Within r2SCAN on HSE06 geometries, a Mg–vacancy defect pair (MgIn–VO) in bixbyite In2O3 (charge +2, spin 1/2, on the In site with 6 O at a mean 2.19 Å, about C1 symmetry, nucleus: In with 6 O at 2.11 to 2.27 Å, 2.27 Å from the atom with the most spin) (remark: the isotropic part lacks core polarization) is found to have an indium-115 isotropic HFC constant of -61.7 MHz and a ¹¹⁵In dipolar hyperfine coupling T (A∥ = A_iso + 2T) of -1.90 MHz.

An In vacancy (VIn) in InGaZnO4 (indium gallium zinc oxide) (P2/m, no. 10) (Ga and Zn ordered in rows, charge -1, spin 1, on the In site with 6 O at a mean 2.19 Å, about C2h symmetry, nucleus: In with 6 O at 2.15 to 2.21 Å, 3.82 Å from the atom with the most spin, mean of 2 alike) was studied in r2SCAN on HSE06 geometries (remark: this charge is never the stable one; the isotropic part lacks core polarization), where its indium-115 isotropic HFC constant equals -0.79 MHz and its ¹¹⁵In dipolar hyperfine coupling T (A∥ = A_iso + 2T) equals 0.20 MHz.